Ti2PdNiSi4 (Pm, #6) by PBEsol => density of states within about 0.2 eV of the Fermi level 0.402 states/eV per atom
SbICl6 (P-42_1m, #113) by HSE06+D3 => calculated smallest direct gap 1.444 eV
Nb3VPt8 (Immm) by PBEsol => elastic Debye temperature 243.0 K
211 MAX phase Ti2AlC, ε = +2% along [0001], all other strain components zero by r2SCAN => density of states within about 0.2 eV of the Fermi level 0.332 states/eV per atom, energy relative to the unstrained cell 4.934 meV/atom, uniaxial stress, positive in tension 5.575 GPa
Sr2BaPBi (P4/mmm) by HSE06 (remark: doubtful: it includes the strain energy of another functional's geometry) => formation energy -1.02 eV per atom
Ni2CrTaO6 (R3, #146) by DD-RSH-CAM => net magnetic moment 0.30 μB per atom
TaW2Rh (Fm-3m, #225) by BEEF-vdW => lowest optical phonon at the zone centre (negative if imaginary) 111.1 cm⁻¹
SiC (P3m1, #156) by r2SCAN => bulk modulus 216 GPa [experiment: SiC (β (cubic), F-43m): bulk modulus 224 GPa]
Li3AgLu4Se8 (P-3m1) by PET-OMat-S (machine-learned potential) => volume 22.9 Å³ per atom
Pd5Cu (Cmmm), +1.5% biaxial strain in the (001) plane, other dimensions held by r2SCAN (remark: doubtful: two programs disagree under PBEsol) => energy relative to the unstrained cell 7.310 meV/atom
Mn4SnC2As (P-6m2, #187) by LDA (remark: not the ground state) => formation energy -0.05 eV per atom
Fe3As (P6_3/mmc, #194) by PBEsol => lowest optical phonon at the zone centre (negative if imaginary) 98.58 cm⁻¹